crystal, symmetry, case, functional, calculated band-gap energy [eV]
trigonal NbWAl₁₀, "P312, trigonal", 1 + 1 superlattice, WC, 0.00
WSTe, -, "two-dimensional (2D) nanosheet, two layers, turned 180°, S over a hollow", HSE06, 0.48
cubic CaZrIr₄, "F4̄3m, cubic", 1 + 1 superlattice, PBE, 0.00
LuTlPI, -, "two-dimensional (2D) nanosheet, two layers, parallel, Tl over Lu", rev-vdW-DF2, 1.42
lead chloride, -, "two-dimensional (2D) nanosheet, two layers, turned 180°, Cl over Cl", HSE06@PBE, 3.98
M-type lutetium tantalate, "C2/c, monoclinic", -, HSE06@PBE, 5.96
CoNiSSe, P3m1, 1 + 1 superlattice, r²SCAN, 0.00
K2BrI, C2/m, -, PBEsol, 4.01